Calculated properties

hexagonal close-packed columbium | DFT (r2SCAN) (remark: doubtful: it includes the strain energy of another functional's geometry) | energy relative to bcc 307.6 meV atom⁻¹
α-titanium | GFN1-xTB (tight binding) | energy relative to bcc -138.1 meV atom⁻¹
omega-elemental tantalum | DFT (r2SCAN) (remark: doubtful: it includes the strain energy of another functional's geometry) | energy relative to bcc 241.0 meV atom⁻¹
Ni (Fm-3m) | EAM (force field) | energy relative to bcc -48.17 meV atom⁻¹
indium metal (In) (Fm-3m, #225) | DFT-PBE | energy relative to bcc -10.64 meV atom⁻¹
omega-molybdenum | optB88-vdW (remark: doubtful: it includes the strain energy of another functional's geometry) | energy relative to bcc 396.1 meV atom⁻¹
hexagonal close-packed elemental potassium | DFT-PBEsol (remark: doubtful) | energy relative to bcc -7.43 meV atom⁻¹